DFT results

We ran HISS on the point defect As_Hf in monoclinic hafnium dioxide (overall spin moment 0 μB when the defect charge is +1, 1 μB when it is 0) (remark: one charge is never the lowest (negative U); the host also self-traps holes; such values missed their lab check) and found that its vertical emission energy if radiative (hole capture at charge 0) is 1.06 eV and its vertical photoionization energy (hole release from charge +1) is 5.95 eV.